First-principles data

r2SCAN+rVV10 run on trigonal CsLuTe2 (space group P-3m1, #164) finished: D_calc = 6.19 g/cm3, E_hull (compound itself excluded from the hull) = 22 meV/atom, atomization energy per atom = 4.15 eV per atom
r2SCAN+rVV10 run on rhombohedral BiI3 (space group R-3, #148) finished: D_calc = 5.70 g/cm3, atomization energy per atom = 2.24 eV per atom [measured: density = 5.778 g/cm³ (hexagonal, 288 K), cohesive energy = 1.62 eV per atom (heats of formation)]
r2SCAN meta-GGA run on W2SiB (space group Cmcm) finished: D_calc = 13.89 g/cm3, E_hull (compound itself excluded from the hull) = 4 meV/atom, atomization energy per atom = 7.01 eV per atom, electronic DOS g(EF) = 0.35 per eV per atom
r2SCAN+rVV10 run on Be3N2 (space group P63/mmc) finished: D_calc = 2.71 g/cm3, E_hull (compound itself excluded from the hull) = 31 meV/atom, atomization energy per atom = 5.48 eV per atom [measured: density = 2.71 g/cm³ (β, hexagonal, theoretical (X-ray) density)]
r2SCAN meta-GGA run on marcasite-type RuP2 (space group Pnnm) finished: D_calc = 6.19 g/cm3, E_hull (compound itself excluded from the hull) = -76 meV/atom, atomization energy per atom = 5.05 eV per atom [measured: density = 6.256 g/cm³ (loellingite, 298 K)]
r2SCAN meta-GGA run on Cs2GaF5 (space group P4/mmm) finished: D_calc = 4.15 g/cm3, E_hull (compound itself excluded from the hull) = -5 meV/atom, atomization energy per atom = 4.13 eV per atom
r2SCAN+rVV10 run on monoclinic Ba2Bi2O5 (space group P21/c, #14) finished: D_calc = 7.79 g/cm3, E_hull (compound itself excluded from the hull) = -37 meV/atom, atomization energy per atom = 4.80 eV per atom
r2SCAN meta-GGA run on orthorhombic Ac2AuSi (space group Amm2, #38) finished: D_calc = 9.30 g/cm3, E_hull (compound itself excluded from the hull) = 39 meV/atom, atomization energy per atom = 4.54 eV per atom, electronic DOS g(EF) = 0.73 per eV per atom
GGA-PBE run on pyrite-type NiS2 (space group Pa-3) finished: D_calc = 4.60 g/cm3, E_hull (compound itself excluded from the hull) = 54 meV/atom, atomization energy per atom = 3.87 eV per atom, electronic DOS g(EF) = 0.76 per eV per atom [measured: density = 4.46 g/cm³ (pyrite)]
r2SCAN+rVV10 run on Tl15Sm15In2Se32 (space group R-3m), no spin finished: D_calc = 7.09 g/cm3
r2SCAN+rVV10 run on cubic LiBaF3 (space group Pm-3m, #221) finished: D_calc = 5.38 g/cm3, E_hull (compound itself excluded from the hull) = -38 meV/atom, atomization energy per atom = 5.15 eV per atom [measured: density = 5.237 g/cm³ (cubic, 293 K, X-ray density)]
r2SCAN meta-GGA run on tetragonal TbPd2P2 (space group I4/mmm, #139) finished: D_calc = 8.75 g/cm3, E_hull (compound itself excluded from the hull) = 22 meV/atom, electronic DOS g(EF) = 0.23 per eV per atom
r2SCAN meta-GGA run on hexagonal Y2Al3C3N (space group P-6m2, #187) finished: D_calc = 4.36 g/cm3, E_hull (compound itself excluded from the hull) = 81 meV/atom, atomization energy per atom = 5.87 eV per atom
r2SCAN+rVV10 run on Mg2GaTaO6 (space group R3) finished: D_calc = 6.36 g/cm3, atomization energy per atom = 6.08 eV per atom
GGA-PBEsol run on β-NiAl finished: D_calc = 6.07 g/cm3, electronic DOS g(EF) = 0.40 per eV per atom [measured: density = 5.9 g/cm³ (B2, approximate)]
r2SCAN+rVV10 run on hexagonal BaThAu4 (space group P6/mmm, #191) finished: D_calc = 12.53 g/cm3, E_hull (compound itself excluded from the hull) = 19 meV/atom, atomization energy per atom = 4.72 eV per atom, electronic DOS g(EF) = 0.66 per eV per atom
r2SCAN+rVV10 run on ottemannite Sn2S3 (space group Pnma) finished: D_calc = 4.67 g/cm3, E_hull (compound itself excluded from the hull) = -2 meV/atom, atomization energy per atom = 3.75 eV per atom [measured: density = 4.87 g/cm³ (ottemannite, synthetic)]
r2SCAN meta-GGA run on cubic double perovskite Ba2MgWO6 finished: D_calc = 7.20 g/cm3, E_hull (compound itself excluded from the hull) = -54 meV/atom, atomization energy per atom = 6.09 eV per atom
r2SCAN meta-GGA run on hexagonal BaPt5 (space group P6/mmm, #191) finished: D_calc = 15.90 g/cm3, E_hull (compound itself excluded from the hull) = -90 meV/atom, atomization energy per atom = 5.64 eV per atom, electronic DOS g(EF) = 0.50 per eV per atom [measured: density = 16.21 g/cm³ (CaCu5 type, X-ray density, X-ray powder diffraction)]
r2SCAN meta-GGA run on matlockite-type YOCl finished: D_calc = 4.59 g/cm3, E_hull (compound itself excluded from the hull) = 19 meV/atom, atomization energy per atom = 6.16 eV per atom
r2SCAN meta-GGA run on hexagonal LaTeF (space group P-6m2, #187) finished: D_calc = 6.48 g/cm3, atomization energy per atom = 5.43 eV per atom
r2SCAN meta-GGA run on hexagonal SrNdThAl6 (space group P6mm, #183) finished: D_calc = 4.59 g/cm3, E_hull (compound itself excluded from the hull) = 29 meV/atom, electronic DOS g(EF) = 0.33 per eV per atom
r2SCAN+rVV10 run on cubic SrZrO3 (space group Pm-3m) finished: D_calc = 5.32 g/cm3, E_hull (compound itself excluded from the hull) = 54 meV/atom, atomization energy per atom = 6.89 eV per atom [measured: density = 5.48 g/cm³ (cubic perovskite, pycnometry)]
r2SCAN meta-GGA run on hexagonal ordered K0.5Na0.5O (space group P63/mmc, #194) finished: D_calc = 2.56 g/cm3, E_hull (compound itself excluded from the hull) = 5 meV/atom, atomization energy per atom = 3.09 eV per atom